the (10-10) Ni2RhSc3Sn3 surface [#189] (12.6 Å film) was studied in PET-OMat-S (machine-learned potential), where its surface energy equals 1.38 J/m².
the (010) Ag2HgSe3SiTe surface [#8] (12.5 Å film) was studied in vdW-DF2 (remark: doubtful: it includes the strain energy of another functional's geometry), where its surface energy equals 0.28 J/m².
Within HISS, the (100) CaGa2PdPt surface [#129] (4.1 Å film) (remark: doubtful: it includes the strain energy of another functional's geometry) is found to have a surface energy of 1.05 J/m².
Within SevenNet-l3i5 (machine-learned potential), the (110) surface of Fe3Co2Ni3 [P4mm] (5.2 Å film) is found to have a surface energy of 2.19 J/m².
Within GGA-PBEsol, the (10-11) CaO3Ti surface [#148] (17.4 Å film) is found to have a surface energy of 0.99 J/m².
Within r2SCAN+SOC, the (111) L12 NbRh3 surface (11.1 Å film) is found to have a surface energy of 2.53 J/m².
the (100) BiGe2HfO8 surface [#119] (3.4 Å film) was studied in SevenNet-0 (machine-learned potential), where its surface energy equals 0.60 J/m².
The (010) surface of UReB4 [Cmmm] (9.3 Å film) was studied in PET-OMat-S (machine-learned potential), where its surface energy equals 2.49 J/m².
the (100) CrRh surface [#65] (11.4 Å film) was studied in r²SCAN, where its surface energy equals 2.98 J/m².
the (001) CaF6Ti surface [#225] (12.3 Å film) was studied in LDA (remark: doubtful: it includes the strain energy of another functional's geometry), where its surface energy equals 0.36 J/m².
The (101) surface of Ta6Mo [I4/mmm] (9.6 Å film) was studied in SevenNet-l3i5 (machine-learned potential), where its surface energy equals 2.35 J/m².
the (11-20) CaCl3Rb surface [#161] (15.1 Å film) was studied in PET-OMat-S+D3(BJ) (machine-learned potential), where its surface energy equals 0.35 J/m².
The (010) surface of Pb5SSe2Te2 [C2/m] (8.8 Å film) was studied in WC (remark: doubtful: it includes the strain energy of another functional's geometry), where its surface energy equals 0.42 J/m².
the (001) GeS2Sc3 surface [#71] (5.6 Å film) was studied in HSE06 (remark: doubtful: it includes the strain energy of another functional's geometry), where its surface energy equals 1.16 J/m².
Within HSE06, the (010) AlY6Zn5 surface [#65] (15.0 Å film) (remark: doubtful: it includes the strain energy of another functional's geometry) is found to have a surface energy of 1.14 J/m².
Within r²SCAN, the (10-10) LuNaO2 surface [#166] (9.5 Å film) is found to have a surface energy of 1.95 J/m².
the (100) Al3Ni5 surface [#55] (12.4 Å film) was studied in r2SCAN+rVV10, where its surface energy equals 2.66 J/m².
Within r2SCAN+rVV10, the (101) Ag4Ca5Zn surface [#123] (3.6 Å film) is found to have a surface energy of 0.92 J/m².
Within GGA-PBEsol, the (11-20) surface of HfZrCS [R3m] (5.0 Å film) is found to have a surface energy of 2.54 J/m².
the (0001) Au7In6Sb2 surface [#164] (18.7 Å film) was studied in HISS (remark: doubtful: it includes the strain energy of another functional's geometry), where its surface energy equals 0.35 J/m².
Within HSE06, the (11-20) AuGa3Sc2 surface [#156] (10.8 Å film) (remark: doubtful: it includes the strain energy of another functional's geometry) is found to have a surface energy of 1.45 J/m².
the (100) AlMo surface [#129] (9.6 Å film) was studied in GGA-PBEsol, where its surface energy equals 2.76 J/m².
The (001) surface of Mo3Pt2N [P4132] (6.8 Å film) was studied in HISS (remark: doubtful: it includes the strain energy of another functional's geometry), where its surface energy equals 3.04 J/m².
Within GGA-PBEsol, the (11-20) Mn3N surface [#187] (3.8 Å film) (remark: doubtful) is found to have a surface energy of 3.44 J/m².
the (10-10) CoTi5 surface [#194] (9.4 Å film) was studied in GGA-PBEsol, where its surface energy equals 1.92 J/m².
Within r2SCAN+rVV10, the (110) Mo3V5 surface [#123] (8.5 Å film) is found to have a surface energy of 3.03 J/m².
the (110) Ca3Pd4Zr surface [#123] (7.2 Å film) was studied in r²SCAN, where its surface energy equals 0.93 J/m².
Within r²SCAN, the (100) CaMgSb2 surface [#59] (6.5 Å film) is found to have a surface energy of 0.85 J/m².
Within optB88-vdW, the (110) AuInScZn surface [#216] (11.7 Å film) (remark: doubtful: it includes the strain energy of another functional's geometry) is found to have a surface energy of 0.95 J/m².
Within MACE-MPA-0 (machine-learned potential), the (010) BaCl4Pd surface [#60] (12.4 Å film) is found to have a surface energy of 0.17 J/m².
Within GGA-PBEsol, the (010) ClHORb2 surface [#11] (8.8 Å film) is found to have a surface energy of 0.22 J/m².
the (100) CuAl2-type NiTa2 surface (9.2 Å film) was studied in EAM (force field), where its surface energy equals 2.48 J/m².